Calculated properties

The band of the antisymmetric Si-Cl stretch of Cl bonded to Si (one mode per cell) at the reacting site after the step SiH2Cl2(g) → SiHCl2* + H* (at neighbouring atoms of two dimers in one row (bare Ge and bare Ge)) on clean Si(001)-(2×1) surface (cell area 2.4 nm²) was studied in rev-vdW-DF2 (remark: not checked against measurements; the product may have lower forms), where its infrared intensity I⊥ (per cell, field perpendicular to the surface plane) equals 15 km/mol.

rutile SnO2 (stress-free, space group P42/mnm, the ideal rutile cell's axes a ≤ b, single domain at 0 K and fixed strain) was studied in r2SCAN+rVV10 with its own Born charges and ε∞ (remark: this method missed its lab check), where its εa(0) equals 13.1, its static dielectric tensor component εbb equals 13.1 and its zero-frequency relative permittivity for E ∥ c equals 8.81.

Within LC-ωPBE-D3(BJ)/SMD//B3LYP-D4 with no outer waters and a literature proton hydration energy, the acid dissociation [NbO(C₂H₄NO₂)(OH)₂(H₂O)] ⇌ [NbO(C₂H₄NO₂)(OH)₃]⁻ + H⁺ in water (ligand, in any protonation state: glycinate) (remark: the same calculation in ωB97M-V/SMD missed its lab check; the method's mean absolute error on like measurements is 4.1 log units) is found to have an acid ionization constant (pK_a) at 25 °C of 9.8.

an unsupported 5-cation-layer (111) slab cleaved from ferroelectric o-Hf₀.₅Zr₀.₅O₂ (Pca21) (polar axis c, Hf and Zr in alternate planes, with 1 × (O replaced by N on the positive face and H⁺ added on the negative face) per 45 Å² cell) was studied in one-shot HSE06 on r2SCAN+rVV10 orbitals and geometries (remark: not checked against measurements; sensitive to the arrangement of H; the k-mesh can miss a band edge), where its ionization potential (IP) on the positive-polarization side equals 7.25 eV, its IP on the negative side of the polarization equals 6.54 eV, its χ (P⁺ surface) equals 2.13 eV, its E_vac − E_CBM at the negative polar face equals 1.41 eV and its calculated band gap Eg (counting any surface states) equals 5.1 eV.

Within rev-vdW-DF2, an adlayer of CO on Si/Ti-terminated C54-TiSi2(131) (axes a < b < c) (1.11 nm² cell) (remark: lies above a mixture of thinner and denser layers in rev-vdW-DF2) is found to have a WF at 11.8 per nm² of 6.16 eV and a Δq_Bader per adsorbate (mean, negative for electron gain) at 11.8 nm⁻² of -0.39 e.

Within DFT-PBEsol, interstitial N at the coincidence interface of NiAl(110) with Ta-terminated WC-type TaN(0001) (one solute atom per 1.51 nm², matched at 13:20 surface cells, rotated by 16.1°, TaN strained by 1.5% and -0.6%) (remark: the same calculation in r2SCAN missed its lab check; an idealized interface, with no sites tried inside the TaN; the conductor would break within itself first) is found to have a Rice-Wang change in cleavage work per impurity atom (negative when embrittling), impurity left on the NiAl side of the cleaved interface of 1.11 eV.

the aqueous oxidation of the Ge-Si bond of Ge(OSiH3)3-SiH3 (a cluster model of SiGe under its native oxide) by peracetic acid (3 further explicit waters, etchant at 1 mol/L, multistep oxidation) was studied in r2SCAN-D4/SMD//B3LYP-D4 (remark: this method missed its lab check; no saddle was found, so a constrained structure stands in for it), where its ΔG‡(TS1) vs. separated reactants (Si–O formation, 25 °C) equals 38.3 kJ mol⁻¹.

Within r2SCAN+rVV10, wurtzite GaN with 33.3% In on the cation sublattice ((0001) film, biaxial strain ε = 0%, one quasi-random cation arrangement in a Ga₃₂In₁₆N₄₈ cell) is found to have a mass density of 6.520 g/cm3, an effective polar phonon frequency perpendicular to c of 517 cm^-1 and an effective IR-active phonon frequency for E ∥ c of 494 cm^-1.

one As solute atom at a substitutional site 2.0 Å under the FM Ni(111) surface was studied in r2SCAN+rVV10 on rescaled rev-vdW-DF2 geometries (remark: the same calculation in rev-vdW-DF2 missed its lab check on pure metals), where its E_f(As_Ni) vs. AsH₃(g) − 3/2 H₂(g) and FM solid Ni equals -0.97 eV and its E_seg (vs. equivalent site 4.0 Å deep, negative when this site is preferred) equals 0.11 eV.

The CTB on (111) in intermetallic Cu₃Au (space group Pm3̄m) (2% in-plane biaxial tension (strain)) was studied in LDA on r2SCAN geometries (remark: not checked against measurements), where its fault energy per unit area equals 48.4 mJ/m².

Within PBEsol + Landauer transport, an interstitial boron impurity at the (110) twin plane of NiSi (MnP prototype) (solute coverage 2.94 atoms/nm²) (remark: the same calculation in r2SCAN missed its lab check on pure metals' clean boundaries; may not be converged) is found to have a ΔRA relative to the clean boundary of -0.1 fΩ m², an area-normalized resistance of 1.05 fΩ m², an average reflection probability R of 39.3 % and an area-normalised Landauer conductance, G/A of 0.3737 ×10¹⁵ S/m².

Within scalar-relativistic r2SCAN, an isolated pair of neutral Sn and Pb atoms (lowest electronic state found) is found to have a HOMO energy at 0.4 Å of -4.21 eV, a HOMO energy at 0.45 Å of -3.58 eV, a HOMO energy at 0.5 Å of -3.42 eV, a HOMO energy at 0.6 Å of -3.89 eV, a HOMO energy at 0.7 Å of -2.59 eV and a HOMO energy at 0.8 Å of -1.55 eV.